[optB88-vdW] W2S3Se (Cm) (remark: doubtful): electron effective mass = 0.54 electron masses
[r2SCAN+D3(BJ)] ordered MoS1.5Te0.5 (P2/m): electron effective mass = 0.66 electron masses
[DFT (PBEsol)] HgAuAgO4 (P-1): electron effective mass = 1.24 electron masses
[DFT-LDA] ordered Li2S0.5Se0.5 (P4/mmm): electron effective mass = 0.38 electron masses
[HLE16] SnHf3S8 (P2/m), isolated sheet, thickness of 2 layers: electron effective mass = 0.42 electron masses
[r2SCAN+D3(BJ)+SOC] Cs3IrH6 (Fm-3m): electron effective mass = 0.50 electron masses
[DFT (PBEsol)] YAsO4 (P6222): electron effective mass = 0.74 electron masses
[HSEsol] CdCa2AsSb (Cmc2_1): electron effective mass = 0.14 electron masses
[DFT (r2SCAN)] alpha-MnSO4: electron effective mass = 1.65 electron masses
[DFT (r2SCAN)] AcCsCl4 (Fd-3m): electron effective mass = 1.02 electron masses
[DFT-LDA] Pb2CaBr6 (C2/m): electron effective mass = 0.53 electron masses
[DFT (r2SCAN)] PbSr3O4 (Pm-3m): electron effective mass = 0.35 electron masses
[rev-vdW-DF2] Ag2TeCl6 (R-3): electron effective mass = 1.20 electron masses
[hybrid DFT (HSE06)] Si3GeC4 (Amm2): electron effective mass = 0.35 electron masses
[rev-vdW-DF2] Sn3ZrS8 (P2/m): electron effective mass = 0.56 electron masses
[HISS] MoTe2 (P-6m2), isolated sheet, 1-layer slab: electron effective mass = 0.44 electron masses
[GLLB-SC] ZrSn3S7Se (Pm), sheet, 2 layers: electron effective mass = 0.37 electron masses
[rVV10] LaFAt2 (R3m) (remark: doubtful): electron effective mass = 1.28 electron masses
[r2SCAN+rVV10] SiSb2Te4 (R-3m), isolated sheet, thickness of 2 layers: electron effective mass = 0.09 electron masses
[DFT (r2SCAN)] AuCuB2S4 (P1) (remark: doubtful): electron effective mass = 0.74 electron masses
[DFT (PBEsol)] ZnCd2MgTe2S2 (Cmm2): electron effective mass = 0.12 electron masses
[r2SCAN+rVV10] Cd2Mg2S3Te (R3m): electron effective mass = 0.20 electron masses
[DFT (r2SCAN)] Zn3TeSe2 (I2_12_12_1): electron effective mass = 0.10 electron masses
[HSE06+D3] Hf2SSe3 (Pmn21), sheet, 1 layer: electron effective mass = 0.35 electron masses